First-principles data

At the DFT (LDA) level, Ni5Al (P-62m) shows an average DOS within approximately ±0.2 eV of the Fermi level of 1.494 states/eV per atom, a spin polarization near the Fermi level of -27.53 % and a maximum spin magnetic moment on a single atom of 0.156 μ_B. According to WC, ZrIn2Al (I4/mmm) has an average DOS within approximately ±0.2 eV of the Fermi level of 0.348 states/eV per atom and a mean magnitude of the group velocity on the Fermi surface of 6.267 10⁵ m/s. According to DFT-PBEsol, a (10-10) thin film of FePt2 (approximately 15 Å thick) has an average DOS within approximately ±0.2 eV of the Fermi level of 0.783 states/eV per atom, a spin polarization near the Fermi level of -42.55 % and a maximum spin magnetic moment on a single atom of 3.292 μ_B. According to DFT-PBEsol, the NbCrGaC (11-20) surface (P6_3mc) (d_slab = 7.5 Å) has an average DOS within approximately ±0.2 eV of the Fermi level of 0.693 states/eV per atom, a spin polarization near the Fermi level of 0.62 % and a maximum spin magnetic moment on a single atom of 1.191 μ_B. According to optPBE-vdW, Ta6Mo (I4/mmm) has an average DOS within approximately ±0.2 eV of the Fermi level of 1.251 states/eV per atom. At the DFT-PBEsol level, the Cu5Ge (100) surface (C2/m) (d_slab = 15.3 Å) shows an average DOS within approximately ±0.2 eV of the Fermi level of 0.285 states/eV per atom. According to HSEsol, the Sc2C (11-20) surface (P-3m1) (d_slab = 6.6 Å) has an average DOS within approximately ±0.2 eV of the Fermi level of 0.341 states/eV per atom. According to MVS, the Ca3YZr2N6 (010) surface (C2/m) (d_slab = 5.0 Å) has an average DOS within approximately ±0.2 eV of the Fermi level of 0.604 states/eV per atom. At the HISS level, NiCu4 (I4/mmm) shows an average DOS within approximately ±0.2 eV of the Fermi level of 0.286 states/eV per atom. At the r2SCAN+SOC level, the MgPdGa (10-10) surface (P-62m) (d_slab = 8.5 Å) shows an average DOS within approximately ±0.2 eV of the Fermi level of 0.364 states/eV per atom. According to r2SCAN+D3(BJ), the TaPt2 (001) surface (Pnma) (d_slab = 8.5 Å) has an average DOS within approximately ±0.2 eV of the Fermi level of 0.462 states/eV per atom. At the MGGAC level, the Fe2AlSi (110) surface (P4/mmm) (d_slab = 7.9 Å) shows an average DOS within approximately ±0.2 eV of the Fermi level of 0.447 states/eV per atom, a spin polarization near the Fermi level of -10.42 % and a maximum spin magnetic moment on a single atom of 2.449 μ_B. At the BEEF-vdW level, a (110) thin film of Sc3Ru2Co (thickness ≈ 9 Å, indexed as {110} in the underlying cubic cell) shows an average DOS within approximately ±0.2 eV of the Fermi level of 0.996 states/eV per atom. According to DFT (r2SCAN), the Zr4NiP (101) surface (P4/mcc) (d_slab = 8.1 Å) has an average DOS within approximately ±0.2 eV of the Fermi level of 0.908 states/eV per atom. At the DFT (r2SCAN) level, CoNi4 (R-3m) shows an average DOS within approximately ±0.2 eV of the Fermi level of 1.125 states/eV per atom, a spin polarization near the Fermi level of -75.48 % and a maximum spin magnetic moment on a single atom of 1.956 μ_B. According to r2SCAN+rVV10, the VSi2O6 (001) surface (C2/c) (d_slab = 10.0 Å) has an average DOS within approximately ±0.2 eV of the Fermi level of 0.201 states/eV per atom, a spin polarization near the Fermi level of 100 % and a maximum spin magnetic moment on a single atom of 1.311 μ_B. At the DFT-PBEsol level, the Ca2YAg (110) surface (P4mm) (d_slab = 7.7 Å) (remark: doubtful) shows an average DOS within approximately ±0.2 eV of the Fermi level of 1.229 states/eV per atom. At the r2SCAN+D3(BJ)+SOC level, the Hf2NbAg (110) surface (P4/mmm) (d_slab = 7.1 Å) (remark: doubtful) shows an average DOS within approximately ±0.2 eV of the Fermi level of 1.294 states/eV per atom. According to DFT (r2SCAN), the Pt2NiCu5 (11-20) surface (R3m) (d_slab = 3.9 Å) has an average DOS within approximately ±0.2 eV of the Fermi level of 0.471 states/eV per atom, a spin polarization near the Fermi level of -25.44 % and a maximum spin magnetic moment on a single atom of 1.014 μ_B. According to DFT-PBEsol, the AuCu8 (100) surface (I4/mmm) (d_slab = 11.6 Å) has an average DOS within approximately ±0.2 eV of the Fermi level of 0.287 states/eV per atom. According to DFT-PBEsol, the (001) surface of Pd2Ni (I4/mmm) (10.9 Å film) has an average DOS within approximately ±0.2 eV of the Fermi level of 1.483 states/eV per atom, a spin polarization near the Fermi level of -69.74 % and a maximum spin magnetic moment on a single atom of 0.922 μ_B. At the DFT (r2SCAN) level, the TiTaB3 (001) surface (Cmcm) (d_slab = 6.1 Å) shows an average DOS within approximately ±0.2 eV of the Fermi level of 0.389 states/eV per atom. At the HISS level, the Cu3Au-type MgPt3 (311) surface (d_slab = 10.6 Å) shows an average DOS within approximately ±0.2 eV of the Fermi level of 0.510 states/eV per atom. At the DFT-PBEsol level, the (010) surface of TaIr5 (Cmmm) (17.4 Å film) shows an average DOS within approximately ±0.2 eV of the Fermi level of 0.810 states/eV per atom. At the HSEsol level, the LaAu4AgGa2 (11-20) surface (R-3m) (d_slab = 4.4 Å) (remark: doubtful) shows an average DOS within approximately ±0.2 eV of the Fermi level of 0.545 states/eV per atom. According to HISS, TaCu2Al (P4mm) has an average DOS within approximately ±0.2 eV of the Fermi level of 0.291 states/eV per atom and a mean magnitude of the group velocity on the Fermi surface of 7.539 10⁵ m/s. At the HISS level, the AuCu2In4 (100) surface (C2/m) (d_slab = 3.6 Å) shows an average DOS within approximately ±0.2 eV of the Fermi level of 0.449 states/eV per atom. At the hybrid DFT (HSE06) level, the LaInO (100) surface (P4/nmm) (d_slab = 10.1 Å) shows an average DOS within approximately ±0.2 eV of the Fermi level of 0.172 states/eV per atom. At the r2SCAN+SOC level, LaYGa2 (P4/mmm) shows an average DOS within approximately ±0.2 eV of the Fermi level of 0.490 states/eV per atom and a mean magnitude of the group velocity on the Fermi surface of 4.625 10⁵ m/s. At the r2SCAN+SOC level, PbNbF6 (Fm-3m) (remark: doubtful: a missing or small moment may come from starting with too little spin, or none) shows an average DOS within approximately ±0.2 eV of the Fermi level of 1.281 states/eV per atom. At the GAM level, a two-dimensional crystal of Hf3VTe8 (R-3m) (1 ML) shows an average DOS within approximately ±0.2 eV of the Fermi level of 0.467 states/eV per atom and a spin polarization near the Fermi level of 62.64 %. According to HSEsol, the MnCo3Ga4 (110) surface (P4/mmm) (d_slab = 5.9 Å) has an average DOS within approximately ±0.2 eV of the Fermi level of 0.282 states/eV per atom and a maximum spin magnetic moment on a single atom of 4.093 μ_B.